DFT results

According to PET-OMAD-S (machine-learned potential), the (11-20) surface of trigonal V3WAl2C2 in P3m1, No. 156 (4.4 Å film) has a specific surface energy of 2.93 J/m².

At the DFT-r2SCAN level, the (110) surface of tetragonal RhCo4Ga5 in P4/mmm, No. 123 (4.1 Å film) (remark: doubtful) shows a specific surface energy of 1.47 J/m².

According to DFT-HSE06, the (010) surface of orthorhombic NbW4Mo in Cmm2, No. 35 (13.4 Å film) (remark: doubtful: it includes the strain energy of another functional's geometry) has a specific surface energy of 3.47 J/m².

At the PET-OMat-S (machine-learned potential) level, the (010) surface of Ca3Ni2Ga4 in C2/m (8.6 Å film) shows a specific surface energy of 0.85 J/m².

At the PET-OMAD-S (machine-learned potential) level, the (110) surface of tetragonal Ti3Ru in P4/mmm, No. 123 (6.4 Å film) shows a specific surface energy of 1.99 J/m².

According to DFT-PBEsol, the (001) surface of tetragonal YZr2N3 in I4/mmm, No. 139 (13.9 Å film) has a specific surface energy of 1.71 J/m².

At the DFT-PBEsol level, the (010) surface of monoclinic SrSnS2 in P21/m, No. 11 (6.2 Å film) shows a specific surface energy of 0.72 J/m².

At the DFT-HSE06 level, the (010) surface of orthorhombic Pt5NiGe4 in Amm2, No. 38 (3.5 Å film) (remark: doubtful: it includes the strain energy of another functional's geometry) shows a specific surface energy of 0.87 J/m².

At the DFT-r2SCAN level, the (110) surface of fluorite-type PtSn2 in Fm-3m, No. 225 (4.6 Å film) shows a specific surface energy of 0.74 J/m².

At the DFT-r2SCAN level, the (010) surface of FeBi2SnO6 in P21/c (9.0 Å film) shows a specific surface energy of 0.75 J/m².

According to DFT-r2SCAN, the (110) surface of InAl5 in P4/mmm (6.3 Å film) has a specific surface energy of 0.79 J/m².

At the MACE-MPA-0 (machine-learned potential) level, the (110) surface of tetragonal HfPt2Au in P4/mmm, No. 123 (12.2 Å film) shows a specific surface energy of 1.15 J/m².

According to DFT-r2SCAN, the (110) surface of FeB-type zirconium monosilicide (6.6 Å film) has a specific surface energy of 1.87 J/m².

According to DFT-HSE06, the (110) surface of RbKCl2 in Fm-3m (10.8 Å film) has a specific surface energy of 0.18 J/m².

According to PET-MAD-S 1.6 (machine-learned potential), the (11-20) surface of rhombohedral Ca4MgTe5 in R-3m, No. 166 (4.4 Å film) has a specific surface energy of 0.51 J/m².

At the DFT-HSE06 level, the (11-20) surface of trigonal Mn2ZnO6 in P-31m, No. 162 (9.6 Å film) (remark: doubtful: it includes the strain energy of another functional's geometry) shows a specific surface energy of 0.89 J/m².

At the DFT-r2SCAN level, the (0001) surface of hexagonal hafnium digermanide in P6222, No. 180 (16.3 Å film) shows a specific surface energy of 1.68 J/m².

At the DFT-r2SCAN level, the (001) surface of orthorhombic TeSe in P212121, No. 19 (11.2 Å film) (remark: doubtful: it includes the strain energy of another functional's geometry) shows a specific surface energy of 0.05 J/m².

At the sX-LDA level, the (10-10) surface of epsilon-indium sulphide (3.8 Å film) (remark: doubtful: it includes the strain energy of another functional's geometry) shows a specific surface energy of 0.32 J/m².

At the PET-MAD-S 1.6 (machine-learned potential) level, the (11-20) surface of RaCoO6At in P312 (10.4 Å film) shows a specific surface energy of 0.89 J/m².

According to DFT-PBEsol, the (101) surface of tetragonal Ti5Sb3 in I4/mcm, No. 140 (12.0 Å film) has a specific surface energy of 1.10 J/m².

According to MACE-MPA-0 (machine-learned potential), the (100) surface of triclinic TaNb3Mo in P-1, No. 2 (10.3 Å film) has a specific surface energy of 2.44 J/m².

At the DFT (LDA) level, the (100) surface of AlB2As3 in I-4m2 (3.5 Å film) (remark: doubtful: it includes the strain energy of another functional's geometry) shows a specific surface energy of 0.83 J/m².

At the DFT-PBEsol level, the (010) surface of monoclinic YPt2In in P21/m, No. 11 (4.4 Å film) shows a specific surface energy of 1.25 J/m².

At the vdW-DF3-opt1 level, the (11-20) surface of trigonal YAgS2 in P3m1, No. 156 (8.0 Å film) (remark: doubtful: it includes the strain energy of another functional's geometry) shows a specific surface energy of 0.73 J/m².

At the MACE-MPA-0 (machine-learned potential) level, the (101) surface of Ti2Ni2Ga in P4/mbm (9.6 Å film) shows a specific surface energy of 1.89 J/m².

At the DFT (LDA) level, the (101) surface of tetragonal WPt3Cu2 in P4/mmm, No. 123 (8.0 Å film) (remark: doubtful: it includes the strain energy of another functional's geometry) shows a specific surface energy of 2.87 J/m².

At the vdW-DF3-opt1 level, the (100) surface of ScRuPtSn in I-4m2 (4.3 Å film) (remark: doubtful: it includes the strain energy of another functional's geometry) shows a specific surface energy of 1.62 J/m².

At the r2SCAN+rVV10 level, the (001) surface of orthorhombic HfPdAu2 in Pmmn, No. 59 (20.0 Å film) shows a specific surface energy of 1.78 J/m².

At the HISS+SOC level, the (11-20) surface of trigonal Al2BPAs2 in P3m1, No. 156 (3.7 Å film) (remark: doubtful: it includes the strain energy of another functional's geometry) shows a specific surface energy of 0.44 J/m².

According to DFT-HSE06, the (100) surface of monoclinic Sc4TiO4Se4 in C2/m, No. 12 (13.1 Å film) (remark: doubtful: it includes the strain energy of another functional's geometry) has a specific surface energy of 0.87 J/m².

According to PET-OMat-S (machine-learned potential), the (110) surface of Ta3Cr in P4/mmm (6.7 Å film) has a specific surface energy of 2.41 J/m².